DFT results

According to r²SCAN, a regular C-C bond with added 2 H near the interface of SiO2 on the polar faces of 4H-SiC (model 4) (at a depth of 1.1 Å in 4H-SiC, measured from interface 1 between its Si face (0001) and SiO₂) (remark: one site in one model; the defect moves or rebonds away from this site; not checked against measurements) has a passivation reaction energy (negative if exothermic) exchanging atoms with H2 molecules (Fermi level at mid-gap of 4H-SiC) of -0.08 eV.

At the rev-vdW-DF2 level, the reaction Ni(CH2CHCH2)(Cp)* → Ni(Cp)* + CH2CHCH2* on Ni/Si-terminated NiSi(111) (remark: this method puts whole depositions too far uphill) shows a reaction energy (each species adsorbed separately) of -2.65 eV.

According to HSE06-D3(BJ)//r2SCAN+rVV10, the reaction In* + 3 F* + 2 HBr(g) → In vacancy + InFBr2(g) + 2 HF(g) at a top In atom (originally bonded to 3 O and 3 F) on F-terminated bixbyite In₂O₃(111) (3.4 F nm⁻²) (simulation cell with a 1.78 nm² cross-section parallel to the surface) (remark: r2SCAN+rVV10 missed its lab check on which materials etch) has an overall reaction energy per atom removed of 4.26 eV.

According to scalar-relativistic r2SCAN, the isolated neutral Ni–Bi diatomic system (lowest-energy state found, separate α and β spatial orbitals) has an expectation value of S² (0.35 Å apart) of 4.76, an expectation value of S² (0.4 Å apart) of 3.77, an expectation value of S² (0.45 Å apart) of 0.78, an expectation value of S² (0.5 Å apart) of 0.76, an expectation value of S² (0.6 Å apart) of 0.76 and an expectation value of S² (0.7 Å apart) of 0.76.

According to scalar-relativistic r2SCAN, the isolated neutral H–Ni diatomic system (energetically most favorable electronic state identified) has an energy of the next electron configuration found above the lowest (0.9 Å apart) of 0.66 eV, an energy of the next electron configuration found above the lowest (1 Å apart) of 0.61 eV, an energy of the next electron configuration found above the lowest (1.1 Å apart) of 0.56 eV and an energy of the next electron configuration found above the lowest (1.2 Å apart) of 0.51 eV.

According to PBE0-D3(BJ)/SMD//B3LYP-D4 with 12 explicit outer waters, the aqueous equilibrium [Pt(H2O)4]²⁺ + Cl⁻ ⇌ [PtCl(H2O)3]⁺ + H2O (remark: the same calculation in ωB97M-V/SMD missed its lab check; the method's mean absolute error on like measurements is 2.2 log units) has a log10 of the binding constant at 25 °C of 6.4.

At the r2SCAN+rVV10 level, an inhibitor layer of phenylphosphonic acid (bound by PhPO3H2 → PC6H6O3* + ½ H2) on bare Cu(111) slab (cell footprint 1.48 nm²) (remark: this method missed its lab check on layers' densities and losses) shows a saturation coverage (until sites run out or further molecules gain over 1.2 eV less than the first) of 4.7 molecules per nm².

At the r²SCAN level, Cl on O's site in amorphous In-Ga-Zn oxide (In:Ga:Zn = 2:1:1) (at an O site originally bonded to In at 2.02 Å, In at 2.06 Å, In at 2.12 Å) (remark: a learned potential made the glass; not checked against measurements; one site in one model; the ion has left its site, so it's more like an interstitial near a neutral vacancy; in a larger cell the conduction band may take its electrons) shows a transition level below conduction band (+1/-1) of -0.54 eV.

At the G₀W₀@r2SCAN + r2SCAN relaxation energies level, a molybdenum atom occupying an aluminum lattice site (MoAl) in α-Al₂O₃ (remark: less sure for a partly filled d or f shell; a charge may not be stable; the host's gap may be too narrow; not converged with the cell's size; not checked against measurements) shows a transition level above valence band (-2/-3) of 8.80 eV.

At the r2SCAN+rVV10 on rescaled rev-vdW-DF2 geometries level, Hf in place of one Mo atom 4.4 Å below the Mo(110) surface (remark: the same calculation in rev-vdW-DF2 missed its lab check on pure metals) shows a substitution energy (Hf taken from solid Hf, Mo returned to solid Mo) of -0.52 eV.

According to LAK on r2SCAN geometries, a Zn atom (bonded to 5 O; 2.39 Å from the defect) at interstitial H (charge -1; as a hydroxyl; nearest metals Zn at 2.4 Å, Ga at 2.4 Å, Ga at 2.9 Å, Ga at 3.1 Å and Ga at 3.6 Å) in amorphous gallium-zinc oxide (5:1 Ga:Zn) (remark: such values missed their lab check; a learned potential made the glass; metals trap two of the electrons, and in HSE06 such forms are almost never as stable as charge +1; includes a lasting rearrangement of the glass) has a quadrupole coupling C_Q of ⁶⁷Zn of 9.4 MHz.

At the HSE06 level, N on O's site in amorphous InGaZnO4 of low density (5.24 g/cm³) (at an O site originally bonded to Ga at 1.86 Å, Ga at 1.88 Å, Zn at 2.04 Å, Fermi level at the conduction band minimum, against ½N2 and ½O2) (remark: a learned potential made the glass; not checked against measurements, and a related check on crystals missed; one site in one model) shows a formation energy (charge +1) of 5.65 eV and a formation energy (charge -1) of 3.64 eV.

According to CCSD(T)//PBE0-D3(BJ), the gas-phase reaction Ge(NEt2)2 → GeH(NEt2) + EtN=CHMe (remark: not checked against measurements) has a reaction enthalpy at 298 K of 112.5 kJ/mol.

According to LC-ωPBE-D3(BJ)/SMD//B3LYP-D4, the cleavage of the Si–N bond of the silicon nitride cluster model Si(NHSiH₃)F₂-NHSiH₃ by HF in aqueous solution (with 3 extra explicit water molecules and 1 M etchant, via an associative route) (remark: this method missed its lab check; the change with temperature is unreliable; ωB97M-V's Si-N barriers are far below those from measured etch rates) has a log10 of the Eyring rate per bond in s⁻¹ (80 °C, 1 mol/L of etchant) of 5.0.

According to LDA, Co-substituted polar orthorhombic HfO₂ with Co on 3.12% of cation sites and 1.56% of the O sites vacant to compensate it (fully relaxed, one Hf₃₁CoO₆₃ special quasirandom structure (SQS), single-domain, x_1 along the long axis and x_3 along P, with P referenced to fluorite) (remark: not checked against measurements; the gap is narrow, which makes responses unsure) has an elastic constant C11 of 403 GPa, an elastic constant C22 of 397 GPa, an elastic constant C33 of 394 GPa, an elastic constant C23 of 134 GPa, an elastic constant C13 of 130 GPa and an elastic constant C12 of 160 GPa.

At the ωB97M-V//ωB97X-D3(BJ) level, the gas-phase ion-pair formation e⁻ + Ir(NMe2)3 → Ir(NMe2)2⁺ + NMe2⁻ + e⁻ (remark: not checked against measurements; a ground state's spin is unsure) shows a thermochemical threshold energy at 0 K of 9.56 eV.

According to PBEsol, interstitial N at the coincidence interface of C54 TiSi2(001) with bcc Ta(110) (one solute atom per 1.18 nm², matched at 6:15 surface cells, rotated by 10.7°, Ta strained by 1.6% and 0.2%, with a the shortest axis and c the longest) (remark: the same calculation in r2SCAN missed its lab check; an idealized interface, with no sites tried inside the Ta; the conductor would break within itself first) has a Rice-Wang change in the work of separation per solute atom (negative if embrittling) (solute on the TiSi2 fracture surface) of 0.68 eV.

According to HSE06, a manganese atom occupying a germanium lattice site (MnGe) in rutile GeO₂ in #136 (lowest-energy configuration for each charge state) (remark: the supercell may bias an open shell's anisotropy; not checked against measurements) has a slope of the formation energy with tensile biaxial strain in the (001) plane (charge -1, Fermi level at the valence band top) of -149 meV/% and a slope of the formation energy with tensile strain under uniaxial stress along [100] (charge -1, Fermi level at the valence band top) of -41 meV/%.

At the r2SCAN-D4/SMD//B3LYP-D4 with no outer waters level, the aqueous conversion of [NbO(O2)2(H2O)2]⁻ (roughly pentagonal bipyramidal, singlet, ligand bound by 4 O) to [Nb(O2)2(OH)2]⁻ (pentagonal pyramidal, singlet, ligand bound by 4 O) (balanced by liquid water; ligand, in any protonation state: peroxide) (remark: not checked against measurements) shows a standard Gibbs energy change at 25 °C of -11.8 kJ/mol.

At the rev-vdW-DF2 level, the band of the O-H stretch of hydrogen-bonded OH bonded to two Sr and Ti (4 modes per cell) on hydroxylated tetragonal SrTiO3(001), SrO-ended, with 3.3 OH that bridge two Sr and 3.3 lattice OH per nm² (1.2 nm² cell) (remark: not checked against measurements; the real surface's full reconstruction is left out) shows an infrared intensity (per cell, field normal to the surface) of 980 km/mol.

At the PBE0-D3(BJ)//ωB97X-D3(BJ) level, the gas-phase dissociative ionization e⁻ + Ta(NtBu)Cl3 → TaCl3 + NtBu⁺ (rearranged) + 2 e⁻ (remark: not checked against measurements; a ground state's spin is unsure) shows a thermochemical threshold energy at 0 K of 12.10 eV.

At the RPBE level, the F interstitial at the (113) twin boundary of C54-type TiSi₂ (area per solute 0.72 nm², axis convention a < b < c) (remark: not checked against measurements; the fracture surfaces are metastable) shows a Rice-Wang change in the work of separation per solute atom (negative if embrittling) (solute at its most stable site on either fracture surface) of -3.05 eV.

At the CCSD(T)//PBE0-D3(BJ) level, the gas-phase reaction TiCp2Cl2 + H2 → TiCp2HCl + HCl (remark: not checked against measurements) shows a reaction enthalpy at 298 K of 106.0 kJ/mol.

According to RPBE//rev-vdW-DF2, VO₃ in #12 (remark: not checked against measurements; has imaginary modes; open d shells are described poorly without a U) has a harmonic free energy of formation at 200 °C (from solid V and O2 gas at 1 bar) of -1.535 eV/atom, a harmonic free energy of formation at 300 °C (from solid V and O2 gas at 1 bar) of -1.473 eV/atom and a harmonic free energy of formation at 400 °C (from solid V and O2 gas at 1 bar) of -1.411 eV/atom.